Computed values

Calculations on the reaction Si-O + HBr → Si-Br + H-O of one molecule with one Si-O bond in phosphosilicate glass (P/Si molar ratio 0.125, simulated as Si32P4O74) (a single typical 1.61 Å bond between the attacked Si (bound to 4 O) and the leaving O (bound to 2 Si, bond angle 158°)) with rev-vdW-DF2 on r2SCAN+rVV10 geometries (remark: not checked against measurements; the glass is a bond-switching model) yield an energy of the molecule beside the bond before it reacts (relative to the free gas and the empty glass) of -0.09 eV.

With LC-ωPBE-D3(BJ)/SMD//B3LYP-D4, we obtain for the aqueous cleavage of the Al-O bond of [Al(OH)3-OSi(OH)3]⁻ (a cluster model of a silicate of Al) by acid hydrolysis with H3O⁺ (1 M etchant, +3 explicit H2O, hydrolytic cleavage) (remark: this method missed its lab check; the metal has fewer neighbors than in many solids, so may react far more easily than its film; the metal may hold too few waters; ωB97M-V's barriers on metals are below measured ones; forms with a further bridge, which can be much lower, were left out) a Gibbs energy barrier at 25 °C (largest rise from the reactants or any minimum reached first) of 45.2 kJ/mol and a log10 of the Eyring rate per bond in s⁻¹ (25 °C, 1 mol/L of etchant) of 4.9.

With PBEsol ΔSCF on r2SCAN+rVV10 geometries, we obtain for an N atom (bonded to H and C) of gaseous isocyanic acid (HNCO) (molecule in isolation) a core-level N 1s binding energy (from the vacuum level, calibrated to one measured line) of 406.46 eV and a core-level N 1s binding-energy shift (relative to N bonded to 3 H in gaseous NH3) of 0.94 eV.

With r2SCAN+rVV10//rev-vdW-DF2, we obtain for the CH4* → CH3* + H* step on ruthenium/silicon-terminated CsCl-type RuSi(110) (remark: the same calculation in rev-vdW-DF2 missed its lab check) an activation barrier from the adsorbed reactant of 1.01 eV and an energy of the transition state relative to the gas-phase reactant of 0.86 eV.

With RPBE//r2SCAN+rVV10, we obtain for H2O adsorbed on a full inhibitor layer of acetic acid (bound by AcOH → C2H3O2* + ½ H2; 7.4 per nm²) on bare W(110) (1.48 nm² cell) (remark: r2SCAN+rVV10 missed its lab check on layers' densities and losses) a molecular adsorption energy (negative if bound) of 0.53 eV.

Calculations on a near-interface Si dangling-bond defect backed by one Si and two O in SiO2 on Si(001) (model 2) (0.9 Å into the amorphous SiO2 from interface 1, total charge 0, reaction: Si• + HF → Si-F + H) with r2SCAN+rVV10 (remark: one path at one site in one model; the released atom ends up bonded, not free; an end point may not be fully relaxed; not checked against measurements) yield an energy of the initial state relative to the neutral dangling bond alone and HF in the gas of -0.46 eV and a reaction energy from separated reactants to separated products of -0.63 eV.

Calculations on LaPt (Cmcm) (r²SCAN geometry, a < c < b setting) with LAK yield a ballistic conductance per area (across the (111) plane) of 0.730 ×10¹⁵ S/m².

Calculations on the formation of neutral [Co(CH2N5)(OH)(H2O)3] plus H2O and H⁺ from the [Co(CH2N5)(H2O)5]⁺ cation in water (ligand, in any protonation state: 5-aminotetrazolate) with PBE0-D3(BJ)/SMD//B3LYP-D4 with 12 explicit outer waters (remark: the same calculation in ωB97M-V/SMD missed its lab check; the method's mean absolute error on like measurements is 2.2 log units) yield a pKa at 25 °C of 8.1.

Calculations on the gas-phase reaction HCN → CN + H with r2SCAN-D4//PBE0-D3(BJ) yield a reaction enthalpy at 298 K of 519.9 kJ/mol.

With ωB97M(2)//PBE0-D3(BJ), we obtain for the gas-phase reaction SiH2(PH3) → SiH2 + PH3 (remark: not checked against measurements) a bond dissociation enthalpy at 298 K of 97.5 kJ/mol.

Calculations on gaseous BMe3(AsH3) (name: (arsine)trimethylboron) with binary-encounter-Bethe (BEB) theory on Hartree-Fock orbitals with an ωB97M-V threshold (remark: not checked against measurements) yield a total electron-impact ionization cross section at 100 eV of 15.2 Å², a total electron-impact ionization cross section at 200 eV of 11.6 Å², a total electron-impact ionization cross section at 500 eV of 6.65 Å² and a total electron-impact ionization cross section at 1000 eV of 3.99 Å².

With PBE0-D3(BJ)//ωB97X-D3(BJ), we obtain for the gas-phase ion-pair formation e⁻ + SiCl3(NHMe) → SiCl3⁻ + NHMe⁺ (rearranged) + e⁻ (remark: not checked against measurements) a thermochemical threshold energy at 0 K of 7.53 eV.